Simulation summary

Crystal  Symmetry  Method  Remark  Result
Ni$_2$Pt$_3$Ag$_2$  I4/mmm  r2SCAN meta-GGA  the magnetic order is undecided  magnetic moment 0.00 μ_B/atom
LaSiN2  Cmce  r2SCAN meta-GGA  -  mean atomic volume 13.7 Å^3/atom
NaBe$_2$AlO$_4$  R$\bar{3}$m  r2SCAN meta-GGA  -  high-frequency dielectric constant ε$_∞$ (r2SCAN) 2.86
La$_2$Ni$_2$S  R$\bar{3}$m  r2SCAN meta-GGA  -  computed band-gap energy 0.00 eV